Simulation summary

tetragonal FeMoO4Cl (P4/nmm) by r²SCAN+U -> formation energy -1.70 eV per atom
SbP$_2$O$_6$F (C2/c) by r²SCAN -> energy above hull 41 meV/atom, cohesive energy 4.86 eV/atom, density 3.23 g/cm³, formation energy with spin-orbit coupling -2.127 eV/atom
γ-gallium selenide by r²SCAN+rVV10 and r²SCAN -> largest shear thickness coupling k2 0.7 %, largest clamped film e31f 0.19 C/m², largest harvesting figure 0.4 GPa
orthorhombic silicon disulfide (Ibam), evaluated at temperature T = 300 K by r²SCAN+rVV10 -> median speed (heat carriers along the worst direction) 1.4 km/s, median lifetime (heat carriers along the worst direction) 5.3 ps
BaAg$_2$GeSe$_2$S$_2$ (C2), valence-band holes by HSE06 + spin-orbit coupling -> Seebeck coefficient at 900 K (doping 1e+18 per cm³) 529 μV/K, Seebeck coefficient at 900 K (doping 1e+19 per cm³) 333 μV/K, Seebeck coefficient at 900 K (doping 1e+20 per cm³) 154 μV/K
CsY(SeO$_3$)$_2$ (Pa$\bar{3}$) by r²SCAN -> mean longitudinal polar phonon 46 meV
LuBi$_2$O$_4$I (P4/mmm) by r²SCAN + spin-orbit coupling -> undoped Seebeck coefficient with scattering by density of states (900 K) -740 μV/K
nitratine (sodium nitrate), electrons as charge carriers by r²SCAN + spin-orbit coupling -> Seebeck coefficient at 300 K (doping 1e+18 per cm³) -630 μV/K, Seebeck coefficient at 300 K (doping 1e+19 per cm³) -432 μV/K, Seebeck coefficient at 300 K (doping 1e+20 per cm³) -238 μV/K, Seebeck coefficient at 300 K (doping 1e+21 per cm³) -77 μV/K
andalusite-type Al$_2$GeO$_5$ by r²SCAN (remark: has imaginary modes) -> static dielectric constant 7.3
Ag$_6$SeSF$_2$ (P1) by r²SCAN + spin-orbit coupling (remark: The undoped crystal's own electrons and holes change the coefficient by 10 μV/K or more up to 10¹⁸ per cm³ at 600 K and up to 10¹⁹ at 900 K, and the second set's often at heavier doping and lower temperature too. Those values, of which some even have their sign reversed, hang on the gap, and on giving electrons and holes the same relaxation time. r2SCAN usually makes a gap too narrow. HSE06 gives these bands a gap of 1.28 eV) -> undoped carriers of each sign (600 K) 6.1e+16 per cm³, undoped carriers of each sign (900 K) 1.3e+18 per cm³
Sr4Al6O12Te (I-43m), electrons by r²SCAN + spin-orbit coupling -> Seebeck coefficient at 600 K (doping 1e+18 per cm³) -460 μV/K, Seebeck coefficient at 600 K (doping 1e+19 per cm³) -266 μV/K, Seebeck coefficient at 600 K (doping 1e+20 per cm³) -102 μV/K
InCrF$_4$ (C2/c) by r²SCAN+U -> rms displacement at 298 K (F, a) 0.123 Å, rms displacement at 298 K (F, b) 0.116 Å, rms displacement at 298 K (F, c) 0.118 Å